Computed values

In3Ga3P4Sb2 in P3m1, +1.5% shear strain between [11-20] and [1-100] by PET-OMat-S (machine-learned potential) -> ΔE vs. the undeformed cell 0.538 meV/atom, shear stress 0.429 GPa
triclinic V2O5 (vanadium pentoxide) in P-1, ε = +2% along [100], all other strain components zero by rVV10 -> ΔE vs. the undeformed cell 0.633 meV/atom, uniaxial stress (tension positive) 0.728 GPa
cubic GaCa3O in Pm-3m, -0.8% (001) biaxial strain by TM (remark: doubtful: the k-mesh, or the interpolation on it, may be too coarse) -> ΔE vs. the undeformed cell 1.400 meV/atom, mean in-plane normal stress in the tension-positive convention -0.777 GPa
tetragonal CoMo in P4/mmm, +2% biaxial strain in (001), no Poisson relaxation by PET-OMat-S (machine-learned potential) -> ΔE vs. the undeformed cell 16.98 meV/atom, mean in-plane normal stress in the tension-positive convention 10.05 GPa
RuNi3Si8 in Pm-3m, +2.4% biaxial strain in the (001) plane by GFN1-xTB (tight binding) -> ΔE vs. the undeformed cell 1.990 meV/atom, mean in-plane normal stress in the tension-positive convention 1.040 GPa
monoclinic CdZnP4 in Pc, +1.5% [010]/[001] shear strain by PET-OMat-S (machine-learned potential) -> ΔE vs. the undeformed cell 0.551 meV/atom, shear stress 0.518 GPa
GaAlBAs3 in P3m1, -3% biaxial strain in the (0001) plane by DFT (r2SCAN) -> ΔE vs. the undeformed cell 21.84 meV/atom, mean in-plane normal stress in the tension-positive convention -6.193 GPa
Ruddlesden-Popper Sr2TiO4 in I4/mmm, +3.6% shear strain between [110] and [001] by vdW-DF-cx -> ΔE vs. the undeformed cell 3.904 meV/atom, shear stress 2.565 GPa
tetragonal Y2SiMoO8 in I-4, +1.2% (001) biaxial strain by DFT (PBEsol) -> ΔE vs. the undeformed cell 3.308 meV/atom, mean in-plane normal stress in the tension-positive convention 3.803 GPa
2H-molybdenum ditelluride, -2% (0001) biaxial strain by r2SCAN+rVV10 -> ΔE vs. the undeformed cell 10.66 meV/atom, mean in-plane normal stress in the tension-positive convention -3.303 GPa
monoclinic GeSi7 in Cm, -0.8% (001) biaxial strain by GFN1-xTB (tight binding) -> ΔE vs. the undeformed cell 1.350 meV/atom, mean in-plane normal stress in the tension-positive convention -1.220 GPa
33R-silicon carbide in R3m, -0.5% (11-20) biaxial strain by DFT (r2SCAN) -> ΔE vs. the undeformed cell 0.935 meV/atom, mean in-plane normal stress in the tension-positive convention -2.921 GPa
Na2LiRhCl6 in R3, +1.6% uniaxial strain along [0001], other dimensions held by r2SCAN+rVV10+SOC -> ΔE vs. the undeformed cell 0.441 meV/atom, uniaxial stress (tension positive) 0.378 GPa
wurtzite-derived zinc silicon nitride, +1% biaxial strain in (001), no Poisson relaxation by MACE-MPA-0 (machine-learned potential) -> ΔE vs. the undeformed cell 3.101 meV/atom, mean in-plane normal stress in the tension-positive convention 4.564 GPa
NaO2Cl in C2/c, +1% uniaxial strain along [001], other dimensions held by r2SCAN+D3(BJ) -> ΔE vs. the undeformed cell 0.335 meV/atom, uniaxial stress (tension positive) 0.741 GPa
monoclinic GaCaH5 in P21, +3% biaxial strain in (001), no Poisson relaxation by DFT (PBEsol) -> ΔE vs. the undeformed cell 5.316 meV/atom, mean in-plane normal stress in the tension-positive convention 2.634 GPa